First-principles data

When CsRbSc2Se4 (No. 187) is calculated with vdW-DF3-opt2 (remark: doubtful: it includes the strain energy of another functional's geometry), the E_f is -1.7 eV atom⁻¹.